Calculated properties

DFT-LDA predicts that ordered TiSi0.5Sn0.5 (Pmmm) (constrained to the Ti2SiGe lattice) (remark: doubtful) has an average Fermi velocity of 3.674 10⁵ m/s. AM05 gives Cd2AgAl (F-43m) (remark: doubtful) an average Fermi velocity of 12.34 10⁵ m/s. MS2 gives CdSe2Sn (P4/mmm) (uniaxial ε_[001] = +2.4%, ε⊥ = 0) (remark: doubtful) an average Fermi velocity of 6.728 10⁵ m/s. r2SCAN+rVV10 predicts that GaBNP (P-6m2) has an average Fermi velocity of 3.082 10⁵ m/s. DFT (PBEsol) predicts that GaTa (P63/mmc) has an average Fermi velocity of 3.805 10⁵ m/s. BLYP gives V2CO (P-6m2) an average Fermi velocity of 2.089 10⁵ m/s. DFT (r2SCAN) predicts that HfTiSi2 (Cmmm) (at 5 GPa) (remark: doubtful) has an average Fermi velocity of 4.500 10⁵ m/s. DFT (r2SCAN) gives Ag2CuSn (P3m1) (at 2.5 GPa) (remark: doubtful) an average Fermi velocity of 9.590 10⁵ m/s. r2SCAN+SOC predicts that C2MoSi (P3m1) (under biaxial strain of +2% in the (10-10) plane) has an average Fermi velocity of 3.632 10⁵ m/s, an E_strained − E_unstrained of 12.78 meV per atom and a mean in-plane stress (negative in compression) of 8.640 GPa. DFT (PBEsol) predicts that L12 titanium trialuminide (remark: doubtful) has an average Fermi velocity of 5.115 10⁵ m/s. DFT-LDA predicts that tellurium (Te) (C2/m) (remark: doubtful) has an average Fermi velocity of 8.302 10⁵ m/s. DFT (PBE) predicts that Mg2PdZn (P4/mmm) (remark: doubtful) has an average Fermi velocity of 9.586 10⁵ m/s.